* am-InGaZnO4, In atom (bonded to 5 O; 3.45 Å from the defect) at an O vacancy (charge +2; the missing O was bonded to 1 Ga and 3 Zn; nearest metals Zn at 2.1 Å, Zn at 2.6 Å, Zn at 2.7 Å, Ga at 2.9 Å and In at 3.5 Å): HSE06 on r²SCAN geometries (remark: such values missed their lab check, which had only other elements; a learned potential made the glass; the sign means little, as η is near 1) ¹¹⁵In nuclear quadrupole coupling constant (C_Q) -103 MHz
* amorphous ternary oxide containing indium and gallium in a mole ratio of 2 to 1, In atom (bonded to 6 O; 3.57 Å from the defect) at an O vacancy holding one H (charge +1; as H on metal; the missing O was bonded to 2 In and 1 Ga; nearest metals Ga at 1.9 Å, In at 2.0 Å, In at 2.1 Å, Ga at 3.4 Å and In at 3.6 Å): LAK on r²SCAN geometries (remark: such values missed their lab check, which had only other elements; a learned potential made the glass; the sign means little, as η is near 1) ¹¹⁵In nuclear quadrupole coupling constant (C_Q) -161 MHz